First-principles data

We ran LDA on Hf2Si2TeS (P4mm) (remark: doubtful: it includes the strain energy of another functional's geometry) and found that its energy of mixing from HfSiS and HfSiTe in the P4/nmm structure is 37.24 meV/atom.